an In vacancy with added 2 H near the interface of amorphous HfO2 on amorphous In2O3, 3.0 Å into the amorphous In2O3 from interface 1 / hybrid DFT (HSE06) (remark: one site in one model; shallow levels aren't counted; includes a wider rearrangement of the stack) / stable charge with the Fermi level at the VBM of amorphous In2O3: 5 e / stable charge with the Fermi level at the CBM of amorphous In2O3: -1 e